Calculated properties

When the second transition state of water attack on the SiGe model cluster Ge(SiH$_3$)(OH)$_2$-SiH$_3$ in aqueous solution (Ge–Si cleavage pathway) (6 further explicit waters, in pure water, direct path with no adduct; at this point: 2 H transfers) is calculated with ωB97M-V/SMD//B3LYP-D4, the central Ge atomic charge (IAO) is 1.32 e and the leaving-silicon IAO charge is -0.27 e. We ran LAK on r²SCAN geometries on BP (F-43m) at 3.12% Si occupancy of the P site (1.3×10²¹ Si atoms per cm³) (periodic charge-neutral doping, pristine r2SCAN lattice constants, SOC not included) (remark: the same calculation in HSE06 missed its lab check) and found that its computed shift in bandgap energy from the undoped to the doped crystal (host-like band edges) is -0.098 eV. When the etch step *Ga + *AsH2 + HBr(g) → *Ga-Br + AsH3(g) (HBr turning AsH2 into AsH3, with its Br going to Ga; once the site has reacted with 2 HBr) on clean In$_{0.5}$Ga$_{0.5}$As(110) surface (1.46 nm² surface cell) is calculated with r²SCAN+rVV10 (remark: the alloy is an ordered stand-in), the bond length d_Ga–Br in the product for the bond formed in the reaction is 2.35 Å. We ran r²SCAN with half a core hole on an O atom (neighbours Ga at 1.83 Å (which has 4 O), Zn at 1.89 Å (3 O), Zn at 2.06 Å (4 O); 3.32 Å from the defect) at an O vacancy (charge 0; the missing O was bonded to 2 Ga and 1 Zn; nearest metals Ga at 1.2 Å, Ga at 1.5 Å, Zn at 2.7 Å, Ga at 3.5 Å and Zn at 3.6 Å) in amorphous oxide of Ga and Zn in the atomic ratio 2:1 (spectral broadening 1 eV, measured ZnO peak used as the energy calibration standard) (remark: such values missed their lab check; a learned potential made the glass; includes a lasting rearrangement of the glass) and found that its oxygen K-edge XAS onset (0.25 Mb cross-section threshold) is 532.14 eV, its center of gravity of the O K-edge absorption from 528 to 548 eV is 538.85 eV, its E$_{peak}$ (O K-edge XAS, peak 1 of 4) is 533.5 eV, its photon energy of O K-edge absorption peak 2 of 4 is 535.1 eV, its energy position of peak 3 of 4 in the O K-edge absorption spectrum is 537.8 eV and its position of the 4th of 4 absorption peaks at the O K edge is 542.4 eV. When the (Mg$_{\mathrm{Al}}$ + V$_{\mathrm{Al}}$) complex in wurtzite AlN (defect charge 0, total spin 1, approximate point group Cs) is calculated with DFT-HSE06 (remark: the ground state is unsure; may be spin-contaminated), the N↑ − N↓ summed over all Al atoms is 0.02 electrons, the N↑ − N↓ summed over all Mg atoms is 0.00 electrons and the N↑ − N↓ summed over all N atoms is 1.98 electrons. We ran transition-state theory with Eckart tunneling on ωB97M-V//ωB97X-D3(BJ) on the gas-phase ligand-exchange reaction MoI$_4$ + SiH$_3$N(CH$_3$)$_2$ → Mo(N(CH$_3$)$_2$)I3 + SiH$_3$I (remark: not checked against measurements) and found that its log10 of the reaction efficiency k/k$_{coll}$ at 100 °C in the high-pressure limit is -9.5, its log10 of the reaction efficiency k/k$_{coll}$ at 200 °C in the high-pressure limit is -8.8, its log10 of the reaction efficiency k/k$_{coll}$ at 300 °C in the high-pressure limit is -8.4 and its log10 of the reaction efficiency k/k$_{coll}$ at 400 °C in the high-pressure limit is -8.0. When the (Sr$_{\mathrm{Hf}}$ + W$_{\mathrm{Hf}}$) complex in monoclinic HfO$_2$ (charge +1, spin 1/2, about C1 symmetry, nucleus: Hf with 7 O at 2.02 to 2.24 Å, 3.08 Å from the atom with the most spin) is calculated with DD-PBE0 on HSE06 geometries (remark: this charge is never the stable one), the spin density integrated over the atom's Voronoi cell is -0.004 electrons. We ran ωB97X-D3(BJ) on the gas-phase protolysis NiCp(NO) + HCl → NiCl(NO) + CpH and found that its r(H-Cl) for the reacting bond of reactant 2 is 1.28 Å and its H–Cl Mayer bond order in the second reactant (reacting bond) is 0.99. We ran DD-PBE0 on N on O's site in amorphous In-Ga-Zn oxide (In:Ga:Zn = 2:2:1) (at an O site originally bonded to Ga at 1.86 Å, Ga at 1.92 Å, In at 2.17 Å) (remark: a learned potential made the glass; not checked against measurements, and a related check on crystals missed; a single hole may be bound too weakly; one site in one model) and found that its donor level (+1/0) below E$_c$ is 1.31 eV and its donor level (+1/0) above E$_v$ is 2.13 eV. When the reactant-complex minimum on the gas-phase potential energy surface for the oxidative addition Rh(CH$_2$CHCH$_2$)(CO) + HBr → RhH(CH$_2$CHCH$_2$)Br(CO) (multiplicity: singlet) is calculated with ωB97M-V//ωB97X-D3(BJ) (remark: not checked against measurements), the ΔH(298 K) relative to separated reactants is -64.6 kJ mol⁻¹. When Mg on Si's site next to interstitial Cu in alpha-quartz SiO2 [P3221] (charge +2, spin 3/2, about C1 symmetry, nucleus: Mg with 4 O at 1.91 to 1.95 Å, part of the defect, 1.95 Å from the atom with the most spin) is calculated with DFT-HSE06 (remark: the isotropic part lacks core polarization), the principal value of A(²⁵Mg) with the lowest magnitude is 2.63 MHz, the intermediate-magnitude principal value of the ²⁵Mg hyperfine tensor is 2.73 MHz and the magnesium-25 hyperfine interaction along the principal axis of strongest coupling is 2.87 MHz. When the point defect Au$_{\mathrm{Ti}}$ in rutile TiO$_2$ [P4$_2$/mnm, #136] (m = 1 μB (q = 0) and 0 μB (q = -1), metastable geometry for q = 0 and -1) is calculated with DFT-r2SCAN (remark: one charge is never the lowest (negative U); depends on the cell's size; the host also self-traps holes; a lower state was found; such energies were too low in their lab check), the vertical photoionisation energy for hole release from charge state 0 is 1.80 eV.